DFT results

When tris(cyclopentadienyl)lanthanum adsorbed on a full inhibitor layer of (dimethylamino)trimethylsilane (bound by SiMe3(NMe2) + H* → SiC3H9* + C2H7N; 2.5 per nm²), less one molecule per cell, on amorphous HfO2 with 6.7 OH per nm² (1.19 nm² cell) is calculated with ωB97M-V//r2SCAN+rVV10 (remark: not checked against measurements; one patch of a glass that a learned potential made), the molecular adsorption energy (negative if bound) is -1.47 eV.
When MoO2Cl2 adsorbed on a full inhibitor layer of methanethiol (bound by MeSH → CH3S* + ½ H2; 6.2 per nm²) on pristine TiN(100) (1.78 nm² cell) is calculated with optB88-vdW//r2SCAN+rVV10 (remark: not checked against measurements; it binds more strongly between the inhibitors; its electronic state is in doubt), the molecular adsorption energy (negative if bound) is -0.61 eV.
We ran RPBE//r2SCAN+rVV10 on H2 adsorbed on disordered RuO2 layer on Ru(0001), with 3.8 OH per nm² (a model of ruthenium's native oxide), carrying the product of O-H* + RuO4 → O-RuO3(OH)* (1.57 nm² cell) (remark: not checked against measurements; its electronic state is in doubt; one patch of a glass that a learned potential made; the reference surface relaxed to a lower form) and found that its molecular adsorption energy (negative if bound) is 0.39 eV.
When bis(acetylacetonato)dicarbonylruthenium adsorbed on amorphous Al2O3 with 7.2 OH per 100 Å² of surface (2.22 nm² cell) is calculated with rev-vdW-DF2//r2SCAN+rVV10 (remark: not checked against measurements; one patch of a glass that a learned potential made; the slab has a lower form), the molecular adsorption energy (negative if bound) is -1.31 eV.
When HfCl4 adsorbed on a full inhibitor layer of CF3C2H4SH (bound by CF3C2H4SH → C3H4SF3* + ½ H2; 6.1 per nm²) on bare W(110) slab (1.48 nm² cell) is calculated with rev-vdW-DF2//r2SCAN+rVV10 (remark: not checked against measurements), the molecular adsorption energy (negative if bound) is -0.26 eV.
When bis(ethylcyclopentadienyl)ruthenium adsorbed on a full inhibitor layer of octylphosphonic acid (bound by OctPO3H2 → PC8H18O3* + ½ H2; 5.4 per nm²), less one molecule per cell, on bare Cu(111) slab (1.48 nm² cell) is calculated with rev-vdW-DF2//r2SCAN+rVV10 (remark: not checked against measurements; the reference layer relaxed to a lower form), the molecular adsorption energy (negative if bound) is -0.42 eV.
We ran rev-vdW-DF2//r2SCAN+rVV10 on bis(ethylcyclopentadienyl)ruthenium adsorbed on (110)-oriented Mo with a (2×1) superstructure of O in threefold hollows (one O per two surface Mo atoms) (1.12 nm² cell) (remark: not checked against measurements) and found that its molecular adsorption energy (negative if bound) is -0.93 eV.
We ran rev-vdW-DF2//r2SCAN+rVV10 on MoO2Cl2 adsorbed on a full inhibitor layer of benzoic acid (bound by PhCOOH + OH* → C7H5O2* + H2O; 3.4 per nm²) on amorphous SiO2 with 4.1 OH per 100 Å² of surface (1.45 nm² cell) (remark: not checked against measurements; one patch of a glass that a learned potential made; the slab has a lower form) and found that its molecular adsorption energy (negative if bound) is -0.36 eV.
We ran HSE06-D3(BJ)//r2SCAN+rVV10 on bis(ethylcyclopentadienyl)ruthenium adsorbed on a full inhibitor layer of butylphosphonic acid (bound by BuPO3H2 → PC4H10O3* + H*; 2.8 per nm²), less one molecule per cell, on wurtzite CoO(0001) with 5.7 bridging OH per nm² (a model of native cobalt oxide) (1.40 nm² cell) (remark: not checked against measurements) and found that its molecular adsorption energy (negative if bound) is -1.13 eV.
We ran rev-vdW-DF2//r2SCAN+rVV10 on TaCl5 adsorbed on a full inhibitor layer of (dimethylamino)trimethylsilane (bound by SiMe3(NMe2) → SiC5H14N* + ½ H2; 1.9 per nm²), less one molecule per cell, on bare Ru(0001) slab (1.57 nm² cell) (remark: not checked against measurements) and found that its molecular adsorption energy (negative if bound) is -3.70 eV.
We ran rev-vdW-DF2//r2SCAN+rVV10 on MoO2Cl2 adsorbed on hydrogen-passivated Si0.5Ge0.5(100)-(2×1) surface with a single H on every dimer atom (1.22 nm² cell) (remark: not checked against measurements; one random arrangement of the alloy) and found that its molecular adsorption energy (negative if bound) is -0.38 eV.
We ran ωB97M-V//r2SCAN+rVV10 on Mo(CO)6 adsorbed on GaN(0001) with 0.75 ML OH + 0.25 ML H2O on the surface Ga atoms (1.05 nm² cell) (remark: not checked against measurements; the polar slab has an unscreened field; the slab has a lower form) and found that its molecular adsorption energy (negative if bound) is -0.43 eV.
We ran r2SCAN+rVV10 on H2 adsorbed on AlN(0001), with NH2 on three in four of the top Al atoms and NH3 on the rest, carrying the product of N-H* + Ru(acac)2(CO)2 → N-Ru(acac)(CO)2* + Hacac (1.00 nm² cell) (remark: not checked against measurements; the polar slab has an unscreened field; the precursor's own reaction is doubtful) and found that its molecular adsorption energy (negative if bound) is -0.08 eV.
We ran ωB97M-V//r2SCAN+rVV10 on H2 adsorbed on β-Si3N4(0001) with 6.0 OH and 6.0 NH per nm², carrying the product of O-H* + Ru(dmpd)2 → O-Ru(dmpd)* + Hdmpd (1.50 nm² cell) (remark: not checked against measurements; the precursor's own reaction is doubtful; the slab has a lower form) and found that its molecular adsorption energy (negative if bound) is -0.26 eV.
We ran RPBE//r2SCAN+rVV10 on methoxo(methyl)bis(methylcyclopentadienyl)hafnium adsorbed on bare Pt(111) slab (1.07 nm² cell) (remark: not checked against measurements; its electronic state is in doubt) and found that its molecular adsorption energy (negative if bound) is 0.00 eV.